DFT results

AgInMo2O8 (silver indium molybdate) [P-3m1, #164] was studied in r²SCAN, where its theoretical band-gap energy equals 3.43 eV. When AgInMo2O8 (phase not stated) is measured, the optical gap is 2.25 eV (powder, nanostructure, hydrothermal nanosheets, from absorption edge, UV-vis diffuse reflectance). KSrVO4 (potassium strontium vanadate) [P212121, #19] was studied in r²SCAN, where its ΔE_hull equals 0.0 meV/atom, its energy of cohesion equals 5.55 eV/atom and its theoretical density equals 3.72 g cm⁻³. Within r²SCAN+rVV10, Sr5As3 [P63/mcm, #193] is found to have a logarithmic volume derivative of the magnetic moment of -0.10 and a modulus of hydrostatic compression of 36.0 GPa. Cu2ZnF8 [P21/c, #14] was studied in HSE06, where its theoretical smallest direct gap equals 3.16 eV and its theoretical band gap with SOC equals 3.09 eV. Sr3Mn2O6 [R-3c, #167] was studied in r²SCAN+U, where its stiffness coefficient c11 equals 217 GPa, its stiffness coefficient c12 equals 79.2 GPa, its stiffness coefficient c13 equals 56.9 GPa, its stiffness coefficient c33 equals 273 GPa, its stiffness coefficient c44 equals 61.0 GPa and its stiffness coefficient c14 equals 1.1 GPa. CaCo2O4 [I41/a, #88] was studied in r²SCAN+U shifted to the HSE06 gap, where its direct-transition absorption onset at α = 1 × 10⁴ cm⁻¹ equals 3.17 eV, its theoretical offset of the absorption onset above the band gap equals 0.23 eV, its direct-transition absorption onset at α = 10 × 10⁴ cm⁻¹ equals 3.39 eV, its α at 589 nm (direct transitions only) equals 0.00 per μm and its ideal solar cell efficiency for a 0.5 μm thick absorber with direct absorption only equals 3.0 %. Within r²SCAN, Nb5V2Mo5 [C2/m] is found to have an absorptive part of the interband relative permittivity at 0.5 eV of 116, an absorptive part of the interband relative permittivity at 0.75 eV of 66, an absorptive part of the interband relative permittivity at 1 eV of 40, an absorptive part of the interband relative permittivity at 1.25 eV of 32, an absorptive part of the interband relative permittivity at 1.5 eV of 28 and an absorptive part of the interband relative permittivity at 2 eV of 27. Within r²SCAN, Hf2TiAuN [P4/mmm, #123] is found to have a largest spin magnetic moment in an atom-centered sphere of 0.48 μ_B. Sc3Ru2Cu [P4/mmm] was studied in r²SCAN, where its magnitude of C_Q(Cu) equals 16.0 MHz and its highest NQR transition frequency for Cu equals 8.02 MHz. Sr2Mg3H10 [C2/m, #12] was studied in r²SCAN shifted to the HSE06 gap, where its refractive index at 35° from [001] at a wavelength of 589 nm equals 1.99, its RI at 589 nm (vibration direction 14° from a) equals 2.01 and its RI at 589 nm (along b) equals 2.01. Within r²SCAN, NiPdS2 [P-4m2, #115] is found to have a G of 22.5 GPa, a modulus of elasticity of 63.2 GPa, a Poisson coefficient of 0.41, a theoretical density of 5.55 g cm⁻³, a modulus of hydrostatic compression of 106 GPa and a universal anisotropy index A^U of 6.1. Within r²SCAN+rVV10, La2ZnBi4 [P-4m2, #115] is found to have a magnitude of C_Q(Zn) of 4.29 MHz and a highest NQR transition frequency for Zn of 1.29 MHz.